Ga_Co in CoSi(100) (Co/Si-terminated, site depth 4.3 Å) by BEEF-vdW on rescaled rev-vdW-DF2 geometries (remark: the same calculation in rev-vdW-DF2 missed its lab check on pure metals; the clean slab may be magnetic) → E_sub (Ga from GaH3(g) − 3/2 H2(g), Co to FM bulk Co) 1.19 eV
polar orthorhombic (Pca21) HfO2 with Sc on 6.25% of the cation sites and compensating vacancies on 1.56% of the O sites, (111) film at +3% biaxial strain, one quasi-random Hf30Sc2O63 cell by r2SCAN+rVV10 → volume/cation 34.25 Å3, mean polar displacement of the anions from their fluorite sites 0.227 Å, (σxx + σyy)/2 with z along the plane normal, tensile positive 8.6 GPa
breaking of the Si-N bond by F⁻(aq) in silicon nitride modeled as the cluster Si(NH2)2F-NHSiH3, no further explicit waters, etchant at 1 mol/L, associative path by LC-ωPBE-D3(BJ)/SMD//B3LYP-D4 (remark: this method missed its lab check; the change with temperature is unreliable; with so few waters the separated reactants lie too high, so the etchant seems too reactive; ωB97M-V's Si-N barriers are far below those from measured etch rates) → per-bond log10 TST rate (rate in s⁻¹) for 1 M etchant at T = 80 °C -7.2
freestanding (100)-oriented film of SnO2 in the α-PbO2 structure (Pbcn, 4 cation layers thick), indexed on a 4.7 × 5.7 × 5.2 Å cell, bare by r2SCAN+rVV10 (remark: not checked against measurements) → mean QTAIM charge of the cations in cation plane 1 from the surface (top and bottom averaged) 2.44 e, mean QTAIM charge of the cations in cation plane 2 from the surface (top and bottom averaged) 2.59 e
amorphous Si3N4, surface groups: 4.3 NH2/nm² + 4.3 NH/nm², reaction [C2H2N3]* + Hf(NMe2)4 → NMe2* + [C2H2N3]Hf(NMe2)3 (Hf(NMe2)4 = tetrakis(dimethylamido)hafnium) at a full inhibitor layer of 1,2,4-triazole (bound by triazole + NH2* → C2H2N3* + NH3; 3.4 per nm²), less one molecule per cell,, 1.16 nm² cell by r2SCAN+rVV10 (remark: one patch of a glass that a learned potential made; the slab has a lower form) → shorter reacting Hf-N distance at the transition state 2.41 Å, longer of the two reacting Hf-N distances at the TS 2.55 Å, shorter reacting N-Si distance at the transition state 1.92 Å, longer of the two reacting N-Si distances at the TS 2.35 Å
Si(100)-(2×1) with two F atoms per dimer, one at each end, Cl atom (in Cl2HSi; bonded to Si; one of 2 alike) of reacted SiHCl3 (split into Cl2FHSi (with F from the slab, with no bond to the surface) and Cl (on Si)), coverage 0.85 per nm² by HSE06 ΔSCF on r2SCAN+rVV10 geometries (remark: its lab check passed, but had no case like this; other products may be lower) → chlorine 2p3/2 ionisation energy referred to the adsorbate-free surface's vacuum level after calibration against a single measured line 205.90 eV
unimolecular decomposition of Mo(O)H(g) to MoH(g) and O(g) by PBE0-D3(BJ)//ωB97X-D3(BJ) (remark: not checked against measurements) → BDE(0 K) 5.62 eV
methylated a-SiO2 slab modeling SiOCH, bearing 2.8 Si-CH3 groups and 1.4 OH groups per nm², reaction O-H* + HfCp(NMe2)3 → O-Hf(NMe2)3* + CpH (HfCp(NMe2)3 = (cyclopentadienyl)tris(dimethylamido)hafnium), 1.45 nm² cell by ωB97M-V//r2SCAN+rVV10 (remark: not checked against measurements; one patch of a glass that a learned potential made; the gaseous product is hardly bound there; the slab may have a lower form) → E(adsorbed products) − E(separated reactants) -0.56 eV
the Σ3 (110) twist grain boundary in bcc W by RPBE (remark: the same calculation in r2SCAN missed its lab check) → GB energy 0.760 J/m^2
cubic Al1 Ni1 (Pm-3m, #221), decohesion between adjacent (100) planes, cut between atomic planes 1.43 Å apart, with Ni outermost on one side and Al on the other by r2SCAN meta-GGA (remark: r2SCAN probably overstates the clean faces' magnetism) → max. atomic magnetic moment (rigid opening displacement δ = 2.6 Å) 0.39 μ_B, max. atomic magnetic moment (rigid opening displacement δ = 3.6 Å) 0.45 μ_B, largest local moment μ_max in the unrelaxed, widely separated halves 0.46 μ_B
GaN (wurtzite), Mg content 33.3% and Nb content 16.7% of cation sites, stress-free, one quasi-random Ga24Mg16Nb8N48 cell by DFT (PBEsol) (remark: not checked against measurements) → longitudinal wave velocity along the c axis at constant electric displacement 6.57 km s⁻¹
NH3(ads) on C6H6-precovered Mo(110) with a C6H6 areal density of 1.7 × 10^14 cm⁻², 1.75 nm² cell by optB88-vdW//rev-vdW-DF2 (remark: the same calculation in rev-vdW-DF2 missed its lab check on clean surfaces) → ΔE_ads (negative for stable adsorption) -0.86 eV